First-principles data

B3AlP2As2 [Cm], (010) surface, 6.8 Å film by GGA-PBEsol => average nearest-neighbour interatomic distance 2.025 Å, vertical distance between the film's topmost and bottommost nuclei 6.242 Å, smallest interatomic separation 1.892 Å
rocksalt KF, (110) face, thickness t = 15.0 Å by HSE06@PBE => ionization potential 7.4 eV; vs lab value: KF (Fm-3m): ionisation energy 10.44 eV (photoelectric threshold)
monoclinic TiNbCu2 [P2/m] by SevenNet-l3i5 (machine-learned potential) => ΔEf 0.0 eV per atom
rock-salt RbH [Fm-3m], (110) surface, 16.8 Å film by GGA-PBEsol => surface energy γ 0.3 J/m^2